TASK gives oxygen vacancy (V_O) in the vicinity of the Al2O3/GaN(0001) interface (depth 4.7 Å in a-Al2O3 from interface 2 with the N face (000-1) of GaN, site with 3 Al neighbours) (remark: one site in one model; includes a wider rearrangement of the stack; a lower structure may be missing; the same calculation in HSE06 missed its lab check) a transition level above valence band of GaN (+2/+1) of 2.26 eV.

HISS gives nitrogen vacancy (V_N) in the vicinity of the SiO2/GaN(1-100) interface (in the GaN, 0.6 Å away from interface 2, site bonded to 3 gallium and 1 silicon atoms) (remark: one site in one model; a metastable level in HSE06; the defect moves or rebonds away from this site; includes a wider rearrangement of the stack; not converged with the cell's size; the same calculation in HSE06 missed its lab check) a transition level above valence band of GaN (+3/+2) of 2.08 eV and a transition level above valence band of GaN (+2/+1) of 1.27 eV.

HISS gives a N3≡Ga• dangling bond near the Si3N4/GaN polar-face interfaces (0.6 Å into the GaN from its (0001) gallium-face interface with Si3N4 (interface 1)) (remark: one site in one model; the same calculation in HSE06 failed its lab check on Si and SiC) a transition level above valence band of GaN (+1/0) of 3.01 eV and a transition level above valence band of GaN (0/-1) of 3.66 eV.